Task: estimate the DFT (r2SCAN) result for hexagonal TbGa₃ (P6₃/mmc).
Answer: unscreened plasma energy of free electrons 4.56 eV, least unscreened plasma energy over polarisations 3.53 eV, lowest plasmon 14.30 eV, plasmonic quality −ε1/ε2 at 633 nm 0.06, sunlight absorbed by an opaque piece 35 % and daylight through a 10 nm film 11 %